When the band of the torsion of OH bonded to Hf (mixed with the Hf-O stretch of OH bonded to Hf; one mode per cell) at the reacting site before the step O-H* + InMe3 → O-InMe2* + CH4 on hydroxylated monoclinic HfO₂(1̄11) slab carrying 2.3 bridging and 2.3 terminal OH groups per square nanometer (computational cell 1.3 nm² in area) is calculated with r²SCAN+rVV10 (remark: such values missed their lab check in r2SCAN+rVV10), the harm. freq. is 533 cm^-1.
We ran DFT (PBEsol) on the band of the bend of OH bonded to two Al and Mo (one mode per cell) at the reacting site before the step O-H* + (O)2MoF4* → (O)3MoF3* + HF (earlier: MoF6 binds at O-H and loses F as HF, then the grafted group loses F as HF to another O-H) on hydroxylated α-Al₂O₃(0001) (15.3 bridging OH/nm²) (computational cell 1.4 nm² in area) (remark: such values missed their lab check in r2SCAN+rVV10; less sure, as it couples to atoms that were held) and found that its harm. freq. is 666 cm^-1.
When the band of the C-C stretch of CH3 bonded to C (mixed with the rock of CH3 bonded to C; symmetric N-C stretch of CH bonded to two C and N; the highest in wavenumber of 3 such; one mode per cell) at the reacting site after the step SiH3(NiPr2) → SiH3* + NiPr2* on clean Mo(110) (computational cell 1.1 nm² in area) is calculated with r²SCAN+rVV10 (remark: such values missed their lab check in r2SCAN+rVV10; the product may have lower forms), the harm. freq. is 925 cm^-1 and the vibrational wavenumber in the harmonic approximation with hydrogen exchanged for deuterium is 778 cm^-1.
We ran rev-vdW-DF2 on the band of the antisymmetric deformation of CH3 bonded to Si (2 modes per cell) at the reacting site after the step SiH3CH3(g) → SiH3* + CH3* (at two bonded surface atoms (bare Si and bare Si)) on Si(110) covered with hydrogen except at the reacting site (computational cell 1.3 nm² in area) (remark: the product may have lower forms) and found that its intensity-weighted mean harmonic frequency is 1394 cm^-1.
We ran r²SCAN+rVV10 on a gain peak (mostly the O-H stretch of OH bonded to Si) in the infrared difference spectrum (after less before, reacting groups only, field normal to the surface, 20 cm-1 line width) of the step Mo(CO)6 → Mo(CO)5* + CO on α-cristobalite SiO₂(101) slab bearing 4.9 single silanols (≡Si-OH) per square nanometer of surface (computational cell 1.6 nm² in area) (remark: such values missed their lab check in r2SCAN+rVV10; the product may have lower forms) and found that its harm. freq. is 3847 cm^-1.
When the band of the twist of NH2 bonded to Hf and Si (mixed with the wag of NH2 bonded to Hf and Si; one mode per cell) at the reacting site after the step N-H* + HfI4 → N-HfI3* + HI on β-Si₃N₄(0001) with 6.0 NH₂/nm² and 6.0 NH/nm² (computational cell 1.5 nm² in area) is calculated with r²SCAN+rVV10 (remark: such values missed their lab check in r2SCAN+rVV10; the product may have lower forms), the harm. freq. is 971 cm^-1.
When the band of the Zn-C stretch of CH2 bonded to C and Zn (one mode per cell) at the reacting site before the step ZnEt* → Zn* + Et* (earlier: ZnEt2 dissociates at its bond to Et) on clean Ru(0001) (computational cell 1.0 nm² in area) is calculated with r²SCAN+rVV10 (remark: such values missed their lab check in r2SCAN+rVV10), the harm. freq. is 516 cm^-1 and the vibrational wavenumber in the harmonic approximation with hydrogen exchanged for deuterium is 472 cm^-1.
We ran r²SCAN+rVV10 on the band of the N-H stretch of weakly hydrogen-bonded NH bonded to three Al (one mode per cell) at the reacting site before the step N-H* + N-Hf(NH2)3* → (N)2Hf(NH2)2* + NH3 (earlier: HfCl4 binds at N-H and loses Cl as HCl, then NH3 replaces the grafted group's Cl with NH2, releasing HCl (three times)) on (101̄0) surface of AlN with one NH₂ group bonded to each outermost aluminum and one hydrogen atom to each outermost nitrogen (computational cell 0.9 nm² in area) and found that its harm. freq. is 3375 cm^-1 and its vibrational wavenumber in the harmonic approximation with hydrogen exchanged for deuterium is 2464 cm^-1.
We ran RPBE at r²SCAN's lattice on silicon-site magnesium neighboring silicon-site vanadium in 4H-SiC (P6₃mc) (4H polytype, charge -1, Cs symmetry, local vibrational mode: the highest of 5, mostly of atoms other than the defect's Mg) (remark: the structure may be metastable in r2SCAN; may lie within the host's longitudinal optical band) and found that its harm. freq. is 958 cm^-1.
We ran DFT (PBEsol) on the band of the bend of GeH bonded to three Ge (2 modes per cell) at the reacting site after the step GeH4(g) → GeH3* + H* (at the two atoms of one dimer (bare Ge and bare Ge)) on clean Ge(001)-2×1 (2.6 nm² cell) (remark: the product may have lower forms) and found that its intensity-weighted mean harmonic frequency is 526 cm^-1.
When the band of the bend of OH bonded to Si (mixed with the Si-O stretch of OH bonded to Si; 2 modes per cell) at the reacting site after the step O-H* + HfCl4 → O-HfCl3* + HCl on Si₀.₅Ge₀.₅(100) with OH on the Si atom and H on the Ge atom of every dimer, alternating sides along the row (computational cell 1.2 nm² in area) is calculated with rev-vdW-DF2 (remark: one random arrangement of the alloy; the product may have lower forms), the intensity-weighted mean harmonic frequency is 768 cm^-1.
We ran DFT (r2SCAN) on a nitrogen–nitrogen defect pair (Nᵢ–Nᵢ) in GaN (charge +1, C1 symmetry, local vibrational mode: the 4th highest of 7) (remark: may lie within the host's longitudinal optical band) and found that its harm. freq. is 784 cm^-1, its ω_harm (¹⁴N → ¹⁵N at both defect N sites) is 779 cm^-1 and its ω_harm (¹⁴N → ¹⁵N at an N 1.40 Å from the defect N) is 770 cm^-1.
We ran DFT (r2SCAN) on an oxygen–oxygen defect pair (O_{P}–O_{P}) in GaP (charge +2, C2v symmetry, local vibrational mode: the 2nd highest of 6 found about its light atoms, shared by the defect's O and O) and found that its harm. freq. is 427 cm^-1, its harmonic mode frequency ω (64-site supercell, Brillouin zone sampled at one point) is 427 cm^-1 and its harmonic frequency with ¹⁸O replacing ¹⁶O at both O sites of the defect is 410 cm^-1.
When Ga on As's site next to O on As's site in zinc-blende GaAs (F-43m) (charge -1, Cs symmetry, local vibrational mode: the 2nd highest of 2 found about its light atoms) is calculated with PBEsol at r²SCAN's lattice, the harmonic mode frequency ω (64-site supercell, Brillouin zone sampled at one point) is 376 cm^-1.